HSE06 run on α-quartz SiO₂, F-on-O substitution next to a Si vacancy defect, in its lowest form at each charge (remark: the supercell may bias an open shell's anisotropy; depends on the cell's size; not checked against measurements) finished: transition level above the valence band top at a hydrostatic volume change of -1.5% (0/-1) = 3.590 eV, transition level above the valence band top at a hydrostatic volume change of +1.5% (0/-1) = 3.601 eV, transition level above the valence band top at -2% biaxial strain in the (001) plane (0/-1) = 3.608 eV, transition level above the valence band top at -1% strain under uniaxial stress along [100] in the most favourable orientation (0/-1) = 3.610 eV, transition level above the valence band top at +1% strain under uniaxial stress along [100] in the most favourable orientation (0/-1) = 3.566 eV
HSE06 run on wurtzite AlN (P63mc), C on N's site next to O on N's site, in its lowest form at each charge (remark: its two charges lie on unlike sites or axes; not checked against measurements) finished: transition level above the valence band top at a hydrostatic volume change of -1.5% (+1/0) = 1.148 eV, transition level above the valence band top at a hydrostatic volume change of +1.5% (+1/0) = 1.143 eV, transition level above the valence band top at +2% biaxial strain in the (001) plane (+1/0) = 1.042 eV, transition level above the valence band top at -1% strain under uniaxial stress along [100] in the most favourable orientation (+1/0) = 1.168 eV, transition level above the valence band top at +1% strain under uniaxial stress along [100] in the most favourable orientation (+1/0) = 1.128 eV
HSE06 run on theta-Al₂O₃ (C2/m, #12), aluminum–oxygen divacancy, in its lowest form at each charge (remark: the supercell may bias an open shell's anisotropy; not checked against measurements) finished: transition level above the valence band top at a hydrostatic volume change of -1.5% (0/-1) = 1.635 eV, transition level above the valence band top at a hydrostatic volume change of +1.5% (0/-1) = 1.600 eV, transition level above the valence band top at -2% biaxial strain in the (001) plane (0/-1) = 1.510 eV, transition level above the valence band top at +2% biaxial strain in the (001) plane (0/-1) = 1.643 eV, transition level above the valence band top at -1% strain under uniaxial stress along [100] (0/-1) = 1.672 eV, transition level above the valence band top at +1% strain under uniaxial stress along [100] (0/-1) = 1.558 eV
HSE06 run on monoclinic HfO₂, C-on-O substitution next to a Mg-on-Hf substitution, in its lowest form at each charge (remark: the supercell may bias an open shell's anisotropy; its two charges lie on unlike sites or axes; not checked against measurements) finished: transition level above the valence band top at a hydrostatic volume change of -1.5% (+1/0) = 3.600 eV, transition level above the valence band top at -2% biaxial strain in the (001) plane (+1/0) = 3.636 eV, transition level above the valence band top at -1% strain under uniaxial stress along [100] (+1/0) = 3.559 eV, transition level above the valence band top at +1% strain under uniaxial stress along [100] (+1/0) = 3.526 eV
HSE06 run on c-Si, B-vacancy complex, in its lowest form at each charge (remark: the spin is unsure) finished: transition level above the valence band top at a hydrostatic volume change of -1.5% (0/-1) = 0.777 eV, transition level above the valence band top at a hydrostatic volume change of +1.5% (0/-1) = 0.747 eV, transition level above the valence band top at -2% biaxial strain in the (001) plane in the most favourable orientation (0/-1) = 0.889 eV, transition level above the valence band top at +2% biaxial strain in the (001) plane in the most favourable orientation (0/-1) = 0.648 eV, transition level above the valence band top at -1% strain under uniaxial stress along [110] in the most favourable orientation (0/-1) = 0.819 eV, transition level above the valence band top at +1% strain under uniaxial stress along [110] in the most favourable orientation (0/-1) = 0.752 eV
HSE06 run on 4H-SiC (P63mc), Be on C's site, in its lowest form at each charge (remark: the same atoms are lower as another defect; the spin is unsure; not checked against measurements) finished: transition level above the valence band top at a hydrostatic volume change of -1.5% (0/-1) = 1.741 eV, transition level above the valence band top at a hydrostatic volume change of +1.5% (0/-1) = 1.715 eV, transition level above the valence band top at -2% biaxial strain in the (001) plane (0/-1) = 1.777 eV, transition level above the valence band top at -1% strain under uniaxial stress along [100] in the most favourable orientation (0/-1) = 1.620 eV, transition level above the valence band top at +1% strain under uniaxial stress along [100] in the most favourable orientation (0/-1) = 1.619 eV
HSE06 run on HfZrO4 (Pc), interstitial H next to interstitial H, an ordered alloy, in its lowest form at each charge (remark: not checked against measurements) finished: transition level above the valence band top at a hydrostatic volume change of -1.5% (0/-2) = 3.992 eV, transition level above the valence band top at a hydrostatic volume change of +1.5% (0/-2) = 3.983 eV, transition level above the valence band top at -2% biaxial strain in the (001) plane (0/-2) = 3.860 eV, transition level above the valence band top at +2% biaxial strain in the (001) plane (0/-2) = 4.073 eV, transition level above the valence band top at -1% strain under uniaxial stress along [100] (0/-2) = 3.929 eV, transition level above the valence band top at +1% strain under uniaxial stress along [100] (0/-2) = 4.040 eV
HSE06 run on periclase (MgO), B-on-Mg substitution next to an interstitial H atom, in its lowest form at each charge (remark: not checked against measurements) finished: transition level above the valence band top at a hydrostatic volume change of -1.5% (+2/0) = 3.305 eV, transition level above the valence band top at a hydrostatic volume change of +1.5% (+2/0) = 3.344 eV, transition level above the valence band top at -2% biaxial strain in the (001) plane in the most favourable orientation (+2/0) = 3.259 eV, transition level above the valence band top at +2% biaxial strain in the (001) plane in the most favourable orientation (+2/0) = 3.360 eV, transition level above the valence band top at -1% strain under uniaxial stress along [110] in the most favourable orientation (+2/0) = 3.290 eV, transition level above the valence band top at +1% strain under uniaxial stress along [110] in the most favourable orientation (+2/0) = 3.287 eV
HSE06 run on zincite (ZnO), Al-on-Zn substitution next to a Zn vacancy defect, in its lowest form at each charge (remark: its two charges lie on unlike sites or axes; not checked against measurements) finished: transition level above the valence band top at a hydrostatic volume change of -1.5% (+1/0) = 0.390 eV, transition level above the valence band top at a hydrostatic volume change of +1.5% (+1/0) = 0.466 eV, transition level above the valence band top at -2% biaxial strain in the (001) plane (+1/0) = 0.437 eV, transition level above the valence band top at +2% biaxial strain in the (001) plane (+1/0) = 0.420 eV, transition level above the valence band top at -1% strain under uniaxial stress along [100] in the most favourable orientation (+1/0) = 0.403 eV, transition level above the valence band top at +1% strain under uniaxial stress along [100] in the most favourable orientation (+1/0) = 0.404 eV
HSE06 run on cubic Y2O3 (Ia-3), vacancy of Y, in its lowest form at each charge (remark: the supercell may bias an open shell's anisotropy; its two charges lie on unlike sites or axes; not checked against measurements) finished: transition level above the valence band top at a hydrostatic volume change of -1.5% (0/-3) = 1.854 eV, transition level above the valence band top at a hydrostatic volume change of +1.5% (0/-3) = 1.769 eV, transition level above the valence band top at -2% biaxial strain in the (001) plane in the most favourable orientation (0/-3) = 1.871 eV, transition level above the valence band top at +2% biaxial strain in the (001) plane in the most favourable orientation (0/-3) = 1.733 eV, transition level above the valence band top at -1% strain under uniaxial stress along [110] in the most favourable orientation (0/-3) = 1.835 eV, transition level above the valence band top at +1% strain under uniaxial stress along [110] in the most favourable orientation (0/-3) = 1.794 eV
HSE06 run on InGaZnO₄ (P2/m, #10), W-on-In substitution next to a Zn vacancy defect, with its cations ordered, in its lowest form at each charge (remark: the supercell may bias an open shell's anisotropy; not checked against measurements) finished: transition level above the valence band top at a hydrostatic volume change of -1.5% (+1/0) = 2.769 eV, transition level above the valence band top at a hydrostatic volume change of +1.5% (+1/0) = 2.793 eV, transition level above the valence band top at -2% biaxial strain in the (001) plane (+1/0) = 2.995 eV, transition level above the valence band top at +2% biaxial strain in the (001) plane (+1/0) = 2.585 eV, transition level above the valence band top at -1% strain under uniaxial stress along [100] (+1/0) = 2.815 eV, transition level above the valence band top at +1% strain under uniaxial stress along [100] (+1/0) = 2.746 eV
HSE06 run on beta-Ga2O3 (C2/m), Os on Ga's site, in its lowest form at each charge (remark: the supercell may bias an open shell's anisotropy; not checked against measurements) finished: transition level above the valence band top at a hydrostatic volume change of -1.5% (+2/+1) = 1.865 eV, transition level above the valence band top at a hydrostatic volume change of +1.5% (+2/+1) = 1.888 eV, transition level above the valence band top at -2% biaxial strain in the (001) plane (+2/+1) = 1.906 eV, transition level above the valence band top at +2% biaxial strain in the (001) plane (+2/+1) = 1.760 eV, transition level above the valence band top at -1% strain under uniaxial stress along [100] (+2/+1) = 1.879 eV, transition level above the valence band top at +1% strain under uniaxial stress along [100] (+2/+1) = 1.871 eV
HSE06 run on beta-Si₃N₄, S-on-N substitution, in its lowest form at each charge (remark: a doubtful state; its two charges lie on unlike sites or axes; not checked against measurements) finished: transition level above the valence band top at a hydrostatic volume change of -1.5% (-1/-3) = 4.588 eV, transition level above the valence band top at a hydrostatic volume change of +1.5% (-1/-3) = 4.777 eV, transition level above the valence band top at -2% biaxial strain in the (001) plane (-1/-3) = 4.100 eV, transition level above the valence band top at +2% biaxial strain in the (001) plane (-1/-3) = 5.253 eV, transition level above the valence band top at -1% strain under uniaxial stress along [100] in the most favourable orientation (-1/-3) = 4.601 eV, transition level above the valence band top at +1% strain under uniaxial stress along [100] in the most favourable orientation (-1/-3) = 4.769 eV
HSE06 run on alpha-GaN, interstitial Mo atom, in its lowest form at each charge (remark: not checked against measurements) finished: transition level above the valence band top at a hydrostatic volume change of -1.5% (+2/+1) = 2.409 eV, transition level above the valence band top at a hydrostatic volume change of +1.5% (+2/+1) = 2.418 eV, transition level above the valence band top at -2% biaxial strain in the (001) plane (+2/+1) = 2.361 eV, transition level above the valence band top at +2% biaxial strain in the (001) plane (+2/+1) = 2.277 eV, transition level above the valence band top at -1% strain under uniaxial stress along [100] in the most favourable orientation (+2/+1) = 2.395 eV, transition level above the valence band top at +1% strain under uniaxial stress along [100] in the most favourable orientation (+2/+1) = 2.421 eV
HSE06 run on sinoite (Si₂N₂O), Mn-on-Si substitution, in its lowest form at each charge (remark: the supercell may bias an open shell's anisotropy; not checked against measurements) finished: transition level above the valence band top at a hydrostatic volume change of -1.5% (-1/-2) = 3.864 eV, transition level above the valence band top at a hydrostatic volume change of +1.5% (-1/-2) = 3.699 eV, transition level above the valence band top at -2% biaxial strain in the (001) plane (-1/-2) = 3.937 eV, transition level above the valence band top at +2% biaxial strain in the (001) plane (-1/-2) = 3.619 eV, transition level above the valence band top at -1% strain under uniaxial stress along [100] (-1/-2) = 3.845 eV, transition level above the valence band top at +1% strain under uniaxial stress along [100] (-1/-2) = 3.717 eV
HSE06 run on cubic Sc2O3 (Ia-3), N on O's site, in its lowest form at each charge (remark: the supercell may bias an open shell's anisotropy; not checked against measurements) finished: transition level above the valence band top at a hydrostatic volume change of -1.5% (+2/0) = 1.854 eV, transition level above the valence band top at a hydrostatic volume change of +1.5% (+2/0) = 1.909 eV, transition level above the valence band top at -2% biaxial strain in the (001) plane in the most favourable orientation (+2/0) = 1.871 eV, transition level above the valence band top at +2% biaxial strain in the (001) plane in the most favourable orientation (+2/0) = 1.886 eV, transition level above the valence band top at -1% strain under uniaxial stress along [110] in the most favourable orientation (+2/0) = 1.892 eV, transition level above the valence band top at +1% strain under uniaxial stress along [110] in the most favourable orientation (+2/0) = 1.882 eV
HSE06 run on zinc blende GaAs, interstitial Ti atom, in its lowest form at each charge finished: transition level above the valence band top at a hydrostatic volume change of -1.5% (+2/+1) = 0.572 eV, transition level above the valence band top at a hydrostatic volume change of +1.5% (+2/+1) = 0.614 eV, transition level above the valence band top at -2% biaxial strain in the (001) plane in the most favourable orientation (+2/+1) = 0.496 eV, transition level above the valence band top at +2% biaxial strain in the (001) plane in the most favourable orientation (+2/+1) = 0.503 eV, transition level above the valence band top at -1% strain under uniaxial stress along [110] in the most favourable orientation (+2/+1) = 0.529 eV, transition level above the valence band top at +1% strain under uniaxial stress along [110] in the most favourable orientation (+2/+1) = 0.571 eV